[DFT-HSE06] ordered Hf0.5Ti0.5O2(010) surface in P2_1/m, 3.6 Å thick film: ionization potential = 8.9 eV
[HSE06@PBE] BiSbSe3(010) surface in Cc, 11.2 Å thick film: ionization potential = 5.3 eV